Calculated properties

- ScZr3In3 (P63/m), (0001) surface, 7.3 Å film: r²SCAN surface formation energy 1.26 J m⁻²
- Ti2NbZn (I4/mmm), (100) surface, 7.9 Å film: PBEsol surface formation energy 2.06 J m⁻²
- (100) BaGa3Al surface (I4mm, #107), 9.1 Å film: r²SCAN surface formation energy 0.78 J m⁻²
- Ag2Al (P4/nmm), (100) surface, 7.1 Å film: r²SCAN surface formation energy 1.05 J m⁻²
- (010) Mg2Ta2O7 surface (P-1, #2), 5.1 Å film: PBEsol surface formation energy 0.84 J m⁻²
- (10-11) Co7Ni2 surface (P-31m, #162), 9.4 Å film: PBEsol surface formation energy 2.98 J m⁻²
- (010) hafnium germanate surface (Cmmm, #65), 6.6 Å film: r²SCAN surface formation energy 1.13 J m⁻²
- (001) Ca2Pd6Sb surface (C2/m, #12), 12.1 Å film: HSE06 (remark: doubtful: it includes the strain energy of another functional's geometry) surface formation energy 0.91 J m⁻²
- (11-20) Fe2Co3Pd3 surface (P3m1, #156), 5.3 Å film: HISS (remark: doubtful: it includes the strain energy of another functional's geometry) surface formation energy 1.74 J m⁻²
- (11-20) CaCuAs surface (P-6m2, #187), 6.1 Å film: LDA (remark: doubtful: it includes the strain energy of another functional's geometry) surface formation energy 1.21 J m⁻²
- (10-10) BaTlSb surface (P6_3mc, #186), 12.6 Å film: PBEsol surface formation energy 0.69 J m⁻²
- (010) Pd2In surface (Pnma, #62), 8.4 Å film: r²SCAN surface formation energy 1.34 J m⁻²